According to DFT-r2SCAN, CaPt2InGe in P4/nmm has an ε″ (interband, 3 eV) of 7.5 and an ε″ (interband, 5 eV) of 6.4.
At the DFT-r2SCAN level, orthorhombic TiNbP in No. 62 shows an ε″ (interband, 3 eV) of 16 and an ε″ (interband, 5 eV) of 10.
At the DFT-r2SCAN level, orthorhombic Y5ScAu6 in No. 71 shows an ε″ (interband, 0.5 eV) of 65, an ε″ (interband, 0.75 eV) of 48, an ε″ (interband, 1 eV) of 25, an ε″ (interband, 1.25 eV) of 11, an ε″ (interband, 1.5 eV) of 6.8 and an ε″ (interband, 2 eV) of 6.7.
At the DFT-r2SCAN level, tetragonal Ni6SbTe2 in No. 107 shows an ε″ (interband, 3 eV) of 8.2 and an ε″ (interband, 5 eV) of 7.9.
According to DFT-r2SCAN, hexagonal LiNdGe in No. 189 has an ε″ (interband, 0.5 eV) of 15, an ε″ (interband, 0.75 eV) of 14, an ε″ (interband, 1 eV) of 12, an ε″ (interband, 1.25 eV) of 13, an ε″ (interband, 1.5 eV) of 16 and an ε″ (interband, 2 eV) of 23.
According to DFT-r2SCAN, monoclinic Ag3GeI2F6 in No. 12 has an ε″ (interband, 3 eV) of 0.14 and an ε″ (interband, 5 eV) of 2.7.
At the DFT-r2SCAN level, Ta2RhGa3 in P63/mmc shows an ε″ (interband, 0.5 eV) of 46, an ε″ (interband, 0.75 eV) of 37, an ε″ (interband, 1 eV) of 33, an ε″ (interband, 1.25 eV) of 34, an ε″ (interband, 1.5 eV) of 27 and an ε″ (interband, 2 eV) of 18.
According to DFT-r2SCAN, trigonal SrPtRuO6 in No. 149 has an ε″ (interband, 0.5 eV) of 2.7, an ε″ (interband, 0.75 eV) of 1.4, an ε″ (interband, 1 eV) of 3.2, an ε″ (interband, 1.25 eV) of 2.1, an ε″ (interband, 1.5 eV) of 8.3 and an ε″ (interband, 2 eV) of 1.1.
At the DFT-r2SCAN level, tetragonal YPd7Bi2 in No. 139 shows an ε″ (interband, 3 eV) of 13 and an ε″ (interband, 5 eV) of 6.8.
At the DFT-r2SCAN level, orthorhombic Zr5Si2As2 in No. 64 shows an ε″ (interband, 3 eV) of 13 and an ε″ (interband, 5 eV) of 11.
According to r2SCAN+rVV10, orthorhombic Sr2AgSb in No. 38 has an ε″ (interband, 0.5 eV) of 16, an ε″ (interband, 0.75 eV) of 11, an ε″ (interband, 1 eV) of 6.5, an ε″ (interband, 1.25 eV) of 7.1, an ε″ (interband, 1.5 eV) of 9.4 and an ε″ (interband, 2 eV) of 13.
According to DFT-r2SCAN, tetragonal ScHfInGa in No. 99 has an ε″ (interband, 3 eV) of 15 and an ε″ (interband, 5 eV) of 11.